Calculated properties

r²SCAN+rVV10 gives CHF3 on Si(111) whose top Si atoms each carry one CH3 (adsorbed without dissociation, 0.87/nm²) a closest nonbonded contact between adsorbate F and surface H of 2.72 Å, a largest change in C-F bond length on adsorption of 0.003 Å and a largest change in C-H bond length on adsorption of 0.000 Å.

rev-vdW-DF2 predicts that the band of the symmetric C-H stretch of CH3 bonded to O (2 modes per cell) at the reacting site after the step N-H* + Si(nPr)(OMe)3 → N-Si(nPr)(OMe)2* + MeOH on β-Si3N4(0001) with NH2 and NH coverages of 6.0 and 6.0 nm⁻² (slab model with a cell area of 1.5 nm²) (remark: such values missed their lab check in r2SCAN+rVV10; the product may have lower forms) has a mean harmonic wavenumber weighted by IR intensity of 2901 cm⁻¹.

LAK ΔSCF on r²SCAN geometries gives a Ga atom (with a share of the trapped electrons; neighbours O at 1.85, 1.89 and 1.95 Å; nearest metal In at 2.53 Å; 4.82 Å from the defect) at interstitial H (charge -1; as a hydroxyl; nearest metals Ga at 2.2 Å, Ga at 2.4 Å, In at 2.7 Å, In at 3.0 Å and Ga at 3.2 Å) in amorphous indium-gallium oxide (1:5 In:Ga) (remark: not checked against measurements; a learned potential made the glass; metals trap two of the electrons, and in HSE06 such forms are almost never as stable as charge +1; includes a lasting rearrangement of the glass; without the cell's charged background, about 0.2 eV higher per unit of positive charge) a gallium 2p core-level binding energy minus its mean value in the film without defects of -0.39 eV.

DLPNO-CCSD(T)/CBS//B3LYP-D4 plus ωB97M-V/SMD solvation with no outer waters gives the aqueous-phase ligand exchange between [Sb(OH)3] and H4SiO4 yielding [Sb(H3SiO4)(OH)2] + H2O (ligand, in any protonation state: silicate) (remark: not checked against measurements, and ωB97M-V/SMD's mean absolute error on binding constants is 9.3 log units) a log10(K_eq) at T = 25 °C of 0.1.

DFT-r2SCAN predicts that a Ga atom (bonded to 5 O; 3.69 Å from the defect) at an O vacancy holding two H (charge 0; as two H on metals; the missing O was bonded to 4 In; nearest metals In at 2.1 Å, In at 2.2 Å, In at 2.4 Å, In at 2.6 Å and In at 3.8 Å) in amorphous In-Ga-Zn oxide (In:Ga:Zn = 3:1:1) (remark: such values missed their lab check; a learned potential made the glass; the structure isn't a minimum in HSE06) has a C_Q(⁷¹Ga) of 11.0 MHz and a quadrupole asymmetry parameter η of 0.30.

DFT-r2SCAN gives an O atom (bonded to 3 Ga; 2.69 Å from the defect) at an O vacancy (charge +2; the missing O was bonded to 3 Ga; nearest metals Ga at 2.0 Å, Ga at 2.1 Å, Ga at 2.7 Å, Ga at 2.9 Å and Ga at 3.3 Å) in amorphous gallium-zinc oxide (5:1 Ga:Zn) (remark: such values missed their lab check; a learned potential made the glass; includes a lasting rearrangement of the glass) a ¹⁷O QCC (C_Q) of 5.91 MHz and a quadrupole asymmetry parameter η of 0.07.

HSE06 on r²SCAN geometries gives an In atom (neighbours O at 2.11, 2.19, 2.19, 2.24, 2.24, 2.38 and 2.51 Å; nearest metal Ga at 3.19 Å; 3.24 Å from the defect) at interstitial H (charge +1; as a hydroxyl; nearest metals Ga at 2.3 Å, Ga at 2.4 Å, In at 2.5 Å, Ga at 3.0 Å and In at 3.0 Å) in amorphous indium-gallium oxide (1:2 In:Ga) (remark: such values missed their lab check, which had only other elements; a learned potential made the glass) a ¹¹⁵In quadrupolar coupling constant C_Q of 276 MHz and a quadrupole asymmetry parameter η of 0.45.

rev-vdW-DF2 gives Mo(HCl)(NH2)Cl4(ads) on β-Mo2N(001) (Mo/N-term.) (remark: some starts fell apart, so it may be short-lived) an adsorbate net charge from Bader charge analysis of -1.16 e and an adsorbate-induced work function change, one adsorbate per 1.08 nm² of 0.58 eV.

PW6B95-D3(BJ)//ωB97X-D3(BJ) gives the gas-phase ligand exchange HfI4 + Ga(CH3)3 → Hf(CH3)I3 + Ga(CH3)2I (remark: not checked against measurements) a ΔH_rxn at 298 K of 17.8 kJ mol⁻¹.

HSE06//r²SCAN+rVV10 predicts that the reaction 1/2 N2(g) → N(surface) on initially bare InP(110), after adsorbing 1.4 N per nm² (1.47 nm² cell) (remark: r2SCAN+rVV10 missed its lab check on metals; a rebuilt layer, which a real surface needn't reach; this coverage is unstable against its neighbours, or a lower structure was missed) has an average reaction energy from zero to this coverage of 0.84 eV.

r²SCAN on r²SCAN+rVV10 geometries predicts that a surface Si atom (bonded to 3 O, and to F of the adsorbate; 0.8 Å below the adsorbate-free surface's top heavy atom) beside adsorbed atomic F on α-cristobalite SiO2(101) with 4.9 single silanols per nm² (coverage 0.61 per nm²) (remark: at best metastable, as a reacted form is lower; a bond of the surface opens) has a Si Bader charge (ground state) of 3.25 e and a final-state Bader charge of Si, including the core-hole charge of 3.54 e.

detailed balance with unit sticking on optB88-vdW//rev-vdW-DF2 predicts that PtF6 on the (111) surface of platinum (remark: the same calculation in rev-vdW-DF2 missed its lab check on binding energies) has a log10 of the thermal desorption rate constant k_des in s⁻¹ at 200 °C of -18.8, a log10 of the thermal desorption rate constant k_des in s⁻¹ at 300 °C of -12.6 and a log10 of the thermal desorption rate constant k_des in s⁻¹ at 400 °C of -8.3.

r²SCAN-D4//ωB97X-D3(BJ) predicts that the gas-phase ligand-exchange reaction of CrO2Cl2 with SiH3N(CH3)2 to form CrO2(N(CH3)2)Cl and SiH3Cl (remark: not checked against measurements) has a ΔH_rxn at 298 K of -69.3 kJ mol⁻¹.

r²SCAN-D4/SMD//B3LYP-D4 gives the cleavage by aqueous HF of the Nb–N bond in a NbO(OH)2-NHNbO(OH)2 cluster modeling the oxidized surface of niobium nitride (3 added explicit waters, c(etchant) = 1 mol/L, via initial addition of the new group to the metal) (remark: this method missed its lab check; the metal has fewer neighbors than in many solids, so may react far more easily than its film; the metal may hold too few waters; ωB97M-V's barriers on metals are below measured ones; forms with a further bridge, which can be much lower, were left out) a Gibbs free energy barrier at 25 °C (largest rise from the reactants or any preceding minimum) of 27.8 kJ mol⁻¹ and a log10 of the pseudo-first-order Eyring rate constant per bond in s⁻¹ at 25 °C and 1 mol/L etchant of 7.9.

r²SCAN+rVV10 gives the band of the rock of CH3 bonded to C (mixed with the rock of CH2 bonded to C and O; the 3rd highest in wavenumber of 3 such; 4 modes per cell) at the reacting site after the step O-H* + Si(OEt)4 → O-Si(OEt)3* + EtOH on a-InGaZnO4 surface at a coverage of 6.9 OH/nm² (slab model with a cell area of 1.2 nm²) (remark: not checked against measurements; one small patch, and a learned potential made the glass; the product may have lower forms) an IR intensity per cell from the dynamic dipole normal to the surface of 3.5 km/mol.

r²SCAN+rVV10 on rescaled r²SCAN geometries gives helium trapped by the oxygen vacancy in IrO2 in P42/mnm, tetragonal (remark: not checked against measurements) a log₁₀ c_v for 50% He trapping at 100 °C (c_v in vacancies per host atom) of -2.3, a log₁₀ c_v for 50% He trapping at 400 °C (c_v in vacancies per host atom) of -1.5 and a log₁₀ c_v for 50% He trapping at 800 °C (c_v in vacancies per host atom) of -1.1.

r²SCAN on r²SCAN+rVV10 geometries predicts that an N atom (bonded to 2 H and C, and to W of the surface) of intact adsorbed BuNH2 on clean W(110) surface (adsorbed at an areal density of 0.88/nm²) has a N Bader charge (ground state) of -1.25 e, a final-state Bader charge of N, including the core-hole charge of -1.34 e and an adsorbate's uptake of Bader electrons in response to core ionisation (overstates the charge transfer) of 0.45.

r²SCAN + harmonic transition-state theory gives diffusion of interstitial He in Ti2N in P42/mnm, tetragonal (in the (001) plane, where transport is slowest) (remark: not checked against measurements; in at least one functional the barrier is too small to resolve; rough, as the barrier is comparable to kT) a log₁₀ D (D in m²/s) at 100 °C of -14.4, a log₁₀ D (D in m²/s) at 400 °C of -11.2, a log₁₀ D (D in m²/s) at 800 °C of -9.8, an Arrhenius activation energy E_a of diffusion at 400 °C of 0.53 eV and a log10 D_0 (D_0 in m²/s, T = 400 °C) of -7.3.

r²SCAN-D4/SMD//B3LYP-D4 predicts that the aqueous-phase reaction between HCl and Sn(OH)3(NHSnF3) forming SnF3Cl and Sn(OH)3(NH2) (1 M undissociated species in pure water, implicit solvent only) (remark: checked against only a few measurements) has a G(products) − G(reactants) at 25 °C of -51.1 kJ mol⁻¹.

DFT-r2SCAN gives Hf_Si in the vicinity of the HfO2/Si(001) interface (interface 2: lower (001) Si face in contact with HfO2, site 0.4 Å inside a-HfO2, coordinated by 2 O + 2 Si) (remark: one site in one model; shallow levels aren't counted; includes a wider rearrangement of the stack) a stable charge state at the Si VBM of 1 e and a q at E_F = E_CBM of Si of 0.00 e.

DFT-r2SCAN predicts that GaSb in F-43m (in tension along [111], other stresses relaxed) has a minimum acoustic wave modulus ρv_min² (10% strain in tension) of 17.3 GPa and a minimum acoustic wave modulus ρv_min² (12.5% strain in tension) of 15.4 GPa.

DFT-HSE06 gives a Ga atom (bonded to 3 O at 1.88 to 2.08 Å and 1 Ga at 2.61 Å; 1.5 Å from the defect's centre; 0.7 Å into the β-Ga2O3 from the interface) at an O vacancy (charge 0; 0.8 Å into the β-Ga2O3 from the interface) in a stack of amorphous Al2O3 on β-Ga2O3(-201) (remark: one small model of the interface; the glass has partly ordered) a net charge on Ga from ground-state IAO population analysis of 0.69 e.

r²SCAN+rVV10 predicts that an O atom (in C6MoO6; bonded to C, and to 2 Ta of the surface; one of 2 alike) of reacted Mo(CO)6 (split into C5MoO5 (on Ta) and CO (on Ta)) on bare θ-TaN(0001), ending in Ta (adsorbed at an areal density of 1.12/nm²) (remark: the surface is metastable, as it has a lower form; other products may be lower) has a length of the O–C bond of 1.31 Å, a length of the shortest bond from oxygen to surface tantalum of 2.27 Å, a maximum bond length r_max(O–Ta_surf) of 2.30 Å and a vertical position with respect to the top non-H surface atom prior to adsorption of 1.8 Å.

DFT-r2SCAN predicts that an O atom (bonded to 1 Ga and 2 Zn; 3.07 Å from the defect) at an O vacancy (charge 0; the missing O was bonded to 2 Ga and 1 Zn; nearest metals Ga at 1.4 Å, Zn at 1.9 Å, Ga at 2.0 Å, Ga at 3.3 Å and Ga at 3.4 Å) in amorphous Ga-Zn oxide (Ga:Zn = 1:1) (remark: not checked against measurements; a learned potential made the glass; with the core hole its sign may differ) has a ΔE_B(O 1s, initial state) with respect to the pristine-film O average of -0.59 eV and an initial-state chemical shift of the O 1s XPS binding energy from the same atom's defect-free value of -0.03 eV.